Computed values

ordered Ga₁.₅Al₁.₅N₂As (P3m1) by DFT-r2SCAN => refractive index n (λ = 193 nm) 2.209, extinction coefficient at 193 nm 2.055
AuCu₅Pt₄ (P4/mmm) by PET-OMat-S (machine-learned potential) => lowest Γ-point phonon frequency excluding acoustic modes (imaginary reported as negative) 38.59 1/cm
Lu₃O (R3̄c) by MACE-MPA-0 (machine-learned potential) => mean atomic volume 21.1 Å3/atom
Mn₅Zn (Cmmm), on the lattice of Mn5Al by PET-OMat-S (machine-learned potential) => G_H 54.59 GPa, VRH Young's modulus 140.1 GPa, isotropic Poisson ratio (VRH) 0.284, longitudinal wave speed c_L in a polycrystal 4.680 km/s, transverse acoustic velocity v_T in polycrystalline form 2.572 km/s, θ_D^el 379.2 K